Simulation summary

Within HSE06 (partly with r2SCAN force constants) + T-matrix and Boltzmann transport, carbon-site gallium in 3C-SiC (F-43m) (1 × 10^20 defects per cm^3, each with charge +1 and 2 unpaired electrons, no phonon scattering by free carriers) (remark: the same calculation in r2SCAN missed its lab check on dopants that give free carriers; the defect's scattering is probably a little low; leaves out scattering by the defect's spin or reorientation; may not be converged in the phonon mesh; rough, as its electronic state depends on the k-points) is found to have a kL (T = 200 K) of 229 W m-1 K-1, a kL (T = 400 K) of 142 W m-1 K-1 and a kL (T = 600 K) of 106 W m-1 K-1.
Se on O's site in monoclinic HfO2 (P21/c) (threefold O site, neutral, Se relaxed off the site, 1e20 defects/cm³, averaged over directions) was studied in r2SCAN + T-matrix and Boltzmann transport (remark: this method missed its lab check; the host's anharmonic force constants fit less well than usual), where its kL (T = 200 K) equals 15.0 W m-1 K-1, its kL (T = 400 K) equals 8.03 W m-1 K-1 and its kL (T = 600 K) equals 5.68 W m-1 K-1.
Substitutional lanthanum in diamond (C) (charge state q = 0, spin S = 1/2, defect density 1×10²⁰ cm⁻³) was studied in HSE06 (partly with r2SCAN force constants) + T-matrix and Boltzmann transport (remark: the same calculation in r2SCAN missed its lab check; leaves out scattering by the defect's spin or reorientation; rough, as its electronic state depends on the k-points; the force constants are rough), where its kL (T = 200 K) equals 514 W m-1 K-1, its kL (T = 400 K) equals 377 W m-1 K-1 and its kL (T = 600 K) equals 355 W m-1 K-1.
Within r2SCAN + T-matrix and Boltzmann transport, Ba on Ga's site in β-Ga2O3 (C2/m) (tetrahedral Ga site, charge -1, no free-carrier scattering, 1e20 defects/cm³, averaged over directions) (remark: this method missed its lab check on dopants that give free carriers; the defect's scattering is probably a little low) is found to have a kL (T = 200 K) of 15.1 W m-1 K-1, a kL (T = 400 K) of 8.77 W m-1 K-1 and a kL (T = 600 K) of 6.36 W m-1 K-1.
Within r2SCAN + T-matrix and Boltzmann transport, Pb on Ga's site in wurtzite GaN (P63mc) (charge -1, no free-carrier scattering, 1e20 defects/cm³, averaged over directions) (remark: this method missed its lab check on dopants that give free carriers; the defect's scattering is probably a little low) is found to have a kL (T = 200 K) of 98.0 W m-1 K-1, a kL (T = 400 K) of 62.7 W m-1 K-1 and a kL (T = 600 K) of 48.5 W m-1 K-1.
Within HSE06 (partly with r2SCAN force constants) + T-matrix and Boltzmann transport, silicon-site iridium in zincblende GeSi (F-43m) (modeled as ordered, q = +1 defects at 1E20/cm³, no phonon scattering by electrons or holes) (remark: the same calculation in r2SCAN missed its lab check on dopants that give free carriers; from a small supercell, whose images affect the defect strongly; the real, disordered material conducts heat much less well) is found to have a kL (T = 200 K) of 54.0 W m-1 K-1, a kL (T = 400 K) of 33.9 W m-1 K-1 and a kL (T = 600 K) of 26.2 W m-1 K-1.
Within r2SCAN + T-matrix and Boltzmann transport, cobalt at an interstitial site in corundum (Al2O3) (q = +1, S = 2/2, n_def = 1×10²⁰ cm⁻³, without phonon–carrier scattering, orientational average) (remark: this method missed its lab check on dopants that give free carriers; the defect's scattering is probably a little low; leaves out scattering by the defect's spin or reorientation) is found to have a kL (T = 200 K) of 50.2 W m-1 K-1, a kL (T = 400 K) of 22.2 W m-1 K-1 and a kL (T = 600 K) of 15.0 W m-1 K-1.
Within PBEsol (partly with r2SCAN force constants) + T-matrix and Boltzmann transport, indium-site tantalum in hexagonal InN (charge state +2, free-carrier scattering neglected, defect concentration 1 × 10²⁰ cm⁻³, directionally averaged) (remark: the same calculation in r2SCAN missed its lab check on dopants that give free carriers; the defect's scattering is probably a little low; from a small supercell, whose images affect the defect strongly; the host's gap nearly or wholly closes in this functional) is found to have a kL (T = 200 K) of 98.4 W m-1 K-1, a kL (T = 400 K) of 51.3 W m-1 K-1 and a kL (T = 600 K) of 34.6 W m-1 K-1.